r2SCAN+rVV10 gives hafnium tantalum selenide (HfTaSe) (P4/nmm) a states at Fermi level with spin-orbit coupling of 0.62 per eV per atom.
r2SCAN gives the Ca-Mg-In compound CaMg4In15 (P4/mmm) a volume of 25 Å³ per atom.
r2SCAN gives niobium palladium antimonide (NbPd14Sb) (P4/mmm) a plasma frequency of 3.28 eV, a rms Fermi velocity of 2.75 ×10⁵ m/s, a resistivity times mean free path of 14.8 ×10⁻¹⁶ Ω m², a lowest plasma frequency of 3.02 eV, a highest plasma frequency of 3.41 eV and a resistivity times mean free path along best axis of 14.5 ×10⁻¹⁶ Ω m².
r2SCAN+U predicts that chromium tin oxide (CrSnO4) (I-4m2) has an interband ε2 (0.5 eV) of 7.6, an interband ε2 (0.75 eV) of 13, an interband ε2 (1 eV) of 4.1, an interband ε2 (1.25 eV) of 4.4, an interband ε2 (1.5 eV) of 5.0 and an interband ε2 (2 eV) of 0.91.